Computed values

brucite H2MgO2 in P-3m1 by r²SCAN and r²SCAN+rVV10 → electronic permittivity 2.53, ionic permittivity 4.82, refractive index 1.59, birefringence 0.004, reflectance below the gap 0.052, electronic polarisability 3.16 Å³ per formula unit; vs measured: electronic permittivity = 2.5 (brucite, single crystal, along c, square of measured refractive index), refractive index = 1.581 (brucite, at 589 nm), size of the birefringence = 0.021 (brucite, single crystal, at 589 nm, maximum birefringence)
MgCdO2 in R-3m, at 600 K by r2SCAN → frequency below which heat is carried (50%) 97 cm-1, frequency below which heat is carried (90%) 320 cm-1
Zr2Pt2GaBi in I-42d, at 300 K by r2SCAN → lattice thermal conductivity within one 100 nm grain (a) 4.6 W/(m K), lattice thermal conductivity within one 100 nm grain (b) 4.6 W/(m K), lattice thermal conductivity within one 100 nm grain (c) 4.0 W/(m K)
type-II clathrate Ge by r2SCAN → strongest Raman line 78 cm-1, strongest Raman line percent of area 26, strongest Raman line efficiency 750 ×10⁻⁹ per cm per sr, total Raman efficiency 2800 ×10⁻⁹ per cm per sr, mean electronic permittivity 11.57; vs measured: Ge (diamond, Fd-3m): electronic permittivity = 16 (298 K)